Simulation summary

DFT-r2SCAN predicts that the (11-2) Y4Si3H4Br4F10 surface (C2/m) (remark: may be polar) has a surface energy γ of 0.33 J/m². DFT-r2SCAN predicts that the (111) MgFeH3 surface (Pm-3m) has a surface energy γ of 1.02 J/m². DFT-r2SCAN predicts that the (011) Mg4SiN4 surface (Cmcm) has a surface energy γ of 1.25 J/m². DFT-r2SCAN predicts that defect-spinel aluminium sulfide has a shear modulus of elasticity of 45 GPa and an elastic modulus (E) of 114 GPa. DFT-PBEsol gives Fe3NiP10S2 (P-1) a volume per atom of 14.1 Å3/atom. Meep, on r²SCAN+rVV10 with the gap of HSE06 predicts that zinc-blende copper iodide has a wire-grid extinction ratio (ER) at λ = 193 nm of 40.8 dB and a TM transmittance of the wire-grid polarizer at 193 nm of 28 %. DFT-r2SCAN predicts that Ni3CuZn4 (I4/mmm) has a crystal density of 8.84 g cm⁻³, a decomposition energy (negative if stable) of 5 meV per atom, a cohesive energy of the solid of 3.18 eV/atom and a DOS at EF of 0.32 per eV per atom. DFT-HSE06 gives LuCu2InTe4 (I-4) a calculated smallest direct gap of 1.64 eV.